Formula; Symmetry; System; Theory; Remark; Result
RuIr4Co3; P4/mmm, #123; (110) slab, 5.6 Å film; DFT (r2SCAN); doubtful; "density of states within about 0.2 eV of the Fermi energy 0.995 states/eV per atom; spin polarisation near the Fermi level -21.82 %; maximum local spin moment 2.158 μB"
K2HOBr; P21/m, #11; (010) slab, 4.2 Å film; DFT (LDA); -; CBM depth below vacuum 1.92 eV
YRhBi2; P4/nmm, #129; (100) slab, 6.8 Å film; BEEF-vdW; -; work function Φ 4.17 eV
InAuNiSn; P3m1, #156; neutral In-on-Ni antisite (In_Ni) (next to 2 Au, 3 In and 3 Sn), 36-atom cell; DFT (r2SCAN); -; density of states within about 0.4 eV of the Fermi energy 0.414 states/eV per atom
Ba4Bi2S; C2/m, #12; neutral S vacancy (V_S), 28-atom cell; SCAN+rVV10; doubtful; "total magnetic moment per cell 0.228 μB; maximum local spin moment 0.021 μB"
In5Al2NP6; Cm; -; SevenNet-l3i5+D3(BJ) (machine-learned potential); -; enthalpy of formation -0.24 eV per atom
Y4Au3Al; Pmm2, #25; neutral Au-on-Y antisite (Au_Y) (next to 4 Al and 3 Au), 32-atom cell; hybrid DFT (HSE06); -; density of states within about 0.4 eV of the Fermi energy 0.627 states/eV per atom
MgPd2; Pnma, #62; (001) slab, 16.2 Å film; rev-vdW-DF2; -; density of states within about 0.2 eV of the Fermi energy 0.425 states/eV per atom